Simulation summary

crystal & space group & system & functional & remark & result \\
\hline
amorphous In-Ga mixed oxide with a molar In-to-Ga ratio of 1:5 & - & In atom (bonded to 6 O; 3.80 Å from the defect) at an O vacancy (charge 0; the missing O was bonded to 3 Ga; nearest metals Ga at 1.5 Å, Ga at 2.0 Å, Ga at 2.1 Å, In at 3.5 Å and Ga at 3.7 Å) & LAK on r2SCAN geometries & such values missed their lab check, which had only other elements; a learned potential made the glass & quadrupole coupling C_Q of ¹¹⁵In 251 MHz \\
rutile GeO2 & P42/mnm & Cd on Ge's site, charge -2, atom: Ge with 6 O at 1.80 to 1.94 Å, 2.9 Å from the defect & r2SCAN ΔSCF & such values missed their lab check & core-level Ge 2p binding-energy shift (relative to the perfect crystal) -0.96 eV; initial-state part of the Ge 2p shift (relative to the perfect crystal) -0.99 eV; final-state (screening) part of the Ge 2p shift (relative to the perfect crystal) 0.03 eV \\
4H-SiC & P6_3mc & vacancy–S complex (VSi–SC), on the hexagonal site of C and the quasi-cubic site of Si, net spin 1 μB at charge -1 and 0 μB at charge -2 & DD-r2SCAN & such values missed their lab check & emission width at 0 K (electron capture at charge -1) 0.43 eV; emission width at 0 K (hole capture at charge -2) 0.39 eV \\
HfZrO4 & Pc & La–C complex (LaZr–CO), an ordered alloy, in its lowest form at each charge & DD-r2SCAN & not checked against measurements & lowest principal value of the elastic dipole (positive if it expands the crystal) (charge +1, Fermi level at the valence band top) 11.1 eV; middle principal value of the elastic dipole (positive if it expands the crystal) (charge +1, Fermi level at the valence band top) 18.3 eV; highest principal value of the elastic dipole (positive if it expands the crystal) (charge +1, Fermi level at the valence band top) 36.7 eV \\
an In vacancy near the interface of pseudomorphic In0.5Ga0.5As on InP(001) & - & 0.8 Å into the InP from interface 1, at a site bonded to 2 As + 2 P & DFT (r2SCAN) & one site in one model; a metastable level in HSE06; a broken-symmetry spin state; the same calculation in HSE06 missed its lab check & transition level above valence band of In0.5Ga0.5As (-1/-2) 0.02 eV \\
ZrSiO4 & I41/amd & Y on Zr's site next to Y on Zr's site, charge -1, spin 1/2, about Cs symmetry, nucleus: O with 1 Si at 1.68 Å and 2 Y at 2.34 to 2.47 Å, with the most spin & hybrid DFT (HSE06) & - & isotropic ¹⁷O hyperfine coupling a -43.1 MHz; axial ¹⁷O hyperfine coupling b (A∥ = a + 2b) -118 MHz; quadrupole coupling eQVzz/h of ¹⁷O -13.6 MHz; field-gradient asymmetry η 0.46; net spin on the atom (in its Voronoi cell) 0.784 electrons; net s spin on the atom (in its PAW sphere) 0.011 electrons \\
Ti2N & P4_2/mnm & vacancy-mediated migration of Fe, on Ti's site, paired with a vacancy of Ti & DFT (r2SCAN) & - & magnetic moment of Fe (in the lowest state) 2.47 μB; relaxation volume (in the lowest state) -6.6 Å³; shortest Fe-N distance (in the lowest state) 2.00 Å \\
amorphous InGaZnO_x (In/Ga/Zn molar ratio 3/1/1) & - & O atom (bonded to 2 In and 1 Zn; to 2 In and 2 Zn without the defect; 2.29 Å from the defect) at interstitial H (charge +1; as a hydroxyl; nearest metals Zn at 2.3 Å, Zn at 2.5 Å, In at 2.6 Å, In at 2.8 Å and In at 2.8 Å) & DFT (r2SCAN) & such values missed their lab check; a learned potential made the glass; includes a lasting rearrangement of the glass & quadrupole coupling C_Q of ¹⁷O -4.87 MHz; field-gradient asymmetry η 0.88 \\